- tetragonal Pb<sub>2</sub>ClF<sub>5</sub> [#107]: HSE06 (remark: doubtful: the cell and its end members may not have kept one structure) ΔH<sub>mix</sub> relative to PbF<sub>3</sub> (Fm-3m) and PbCl<sub>3</sub> (Fm-3m) -3.215 meV/atom